Computed values

SrPtZnGa [R3m]
functional: GGA-PBEsol
remark: without LO-TO splitting
top optical phonon: 213 cm-1